DFT (r2SCAN) predicts that monoclinic SrBaH₃I [#12] has an average I-site bond length (14 nearest neighbors) of 3.717 angstrom.